Co21Ge2B6 (Fm-3m) by r²SCAN => rms displacement along one axis at 0 K (Co) 0.039 Å, rms displacement along one axis at 0 K (Ge) 0.043 Å, rms displacement along one axis at 0 K (B) 0.057 Å
ZrLu2O5 (Cmcm), hole transport by r²SCAN+SOC => Seebeck coefficient at 600 K (doping 1e+18 per cm³) 741 μV/K, Seebeck coefficient at 600 K (doping 1e+19 per cm³) 543 μV/K, Seebeck coefficient at 600 K (doping 1e+20 per cm³) 346 μV/K, Seebeck coefficient at 600 K (doping 1e+21 per cm³) 156 μV/K